First-principles data

| formula | space group | case | theory | remark | total energy minus that of the P3m1 configuration in which 16% of pairs are unlike [meV per atom] |
|---|---|---|---|---|---|
| Zr3S2Se2Te2 | P3m1 | P3m1 order with 21% unlike pairs | PET-OMat-S (machine-learned potential) | doubtful: it includes the strain energy of another functional's geometry | -35.16 |